DFT results

LAK on r2SCAN geometries gives an In atom (bonded to 4 O; to 5 O without the defect; 2.41 Å from the defect) at an O vacancy holding two H (charge +2; as one H on metal and a hydroxyl; the missing O was bonded to 2 In and 1 Ga; nearest metals Ga at 1.9 Å, In at 2.3 Å, In at 2.4 Å, In at 3.4 Å and Ga at 3.5 Å) in amorphous oxide of In and Ga in the atomic ratio 1:2 (remark: such values missed their lab check, which had only other elements; a learned potential made the glass; includes a lasting rearrangement of the glass) a ¹¹⁵In NMR quadrupolar coupling parameter C_Q of 429 MHz.
LAK on r2SCAN geometries predicts that an In atom (bonded to 5 O at 2.08 to 2.20 Å) in amorphous In-Zn oxide (In:Zn = 2:1) (defect-free, quenched sample 8) (remark: such values missed their lab check, which had only other elements; a learned potential made the glass) has a ¹¹⁵In NMR quadrupolar coupling parameter C_Q of 128 MHz.
DFT-r2SCAN gives an In atom (bonded to 6 O; 3.83 Å from the defect) at an O vacancy (charge 0; the missing O was bonded to 4 In; nearest metals In at 2.0 Å, In at 2.1 Å, In at 2.3 Å, In at 2.8 Å and In at 3.4 Å) in amorphous In2O3 (remark: such values missed their lab check, which had only other elements; a learned potential made the glass; the structure isn't a minimum in HSE06; it may ionize in a larger cell) a ¹¹⁵In NMR quadrupolar coupling parameter C_Q of 182 MHz and a ηQ of 0.61.
LAK on r2SCAN geometries gives an In atom (bonded to 5 O; 3.59 Å from the defect) at interstitial H (charge +1; as a hydroxyl; nearest metals Ga at 2.4 Å, In at 2.5 Å, In at 2.8 Å, In at 2.9 Å and In at 3.0 Å) in amorphous mixed oxide of indium, gallium and zinc in the atomic proportions 3:2:1 (remark: such values missed their lab check, which had only other elements; a learned potential made the glass) a ¹¹⁵In NMR quadrupolar coupling parameter C_Q of 243 MHz.
DFT-r2SCAN predicts that an In atom (bonded to 5 O; to 4 O without the defect; 3.86 Å from the defect) at an O vacancy (charge 0; the missing O was bonded to 4 In; nearest metals In at 1.8 Å, In at 2.0 Å, In at 2.4 Å, In at 2.7 Å and In at 3.6 Å) in amorphous mixed oxide of indium, gallium and zinc in the atomic proportions 4:1:1 (remark: such values missed their lab check, which had only other elements; a learned potential made the glass; it may ionize in a larger cell) has a ¹¹⁵In NMR quadrupolar coupling parameter C_Q of 167 MHz and a ηQ of 0.78.
DFT-r2SCAN predicts that an In atom (with a share of the trapped electrons; neighbours O at 2.17, 2.22 and 2.22 Å; nearest metal Zn at 3.07 Å; 1.48 Å from the defect) at an O vacancy with one H 2.6 Å away (charge -1; as H on metal; the missing O was bonded to 2 In and 1 Zn; the metals nearest to the vacant site are In at 1.5 Å, In at 1.9 Å, Zn at 3.3 Å, Zn at 3.4 Å and Zn at 3.5 Å) in InGaZnO4 (amorphous, low density, 5.53 g/cm³) (remark: such values missed their lab check, which had only other elements; a learned potential made the glass; the structure isn't a minimum in HSE06; metals trap two of the electrons, and in HSE06 such forms are almost never as stable as charge +1) has a ¹¹⁵In NMR quadrupolar coupling parameter C_Q of -327 MHz and a ηQ of 0.21.
DFT-r2SCAN gives an In atom (bonded to 5 O and 1 H; to 6 O without the defect; 2.32 Å from the defect) at an O vacancy holding one H (charge +1; as H on metal; the missing O was bonded to 2 In and 1 Ga; nearest metals Ga at 2.0 Å, In at 2.3 Å, In at 2.7 Å, Zn at 3.7 Å and Ga at 3.8 Å) in amorphous mixed oxide of indium, gallium and zinc in the atomic proportions 10:1:1 (remark: such values missed their lab check, which had only other elements; a learned potential made the glass) a ¹¹⁵In NMR quadrupolar coupling parameter C_Q of 339 MHz and a ηQ of 0.21.
DFT-r2SCAN gives an In atom (bonded to 6 O; 3.45 Å from the defect) at interstitial H (charge -1; as H on metal; nearest metals Ga at 1.6 Å, In at 2.1 Å, In at 2.6 Å, In at 3.2 Å and In at 3.5 Å) in amorphous oxide of In and Ga in the atomic ratio 2:1 (remark: such values missed their lab check, which had only other elements; a learned potential made the glass; usually not the lowest form at this charge) a ¹¹⁵In NMR quadrupolar coupling parameter C_Q of 198 MHz and a ηQ of 0.87.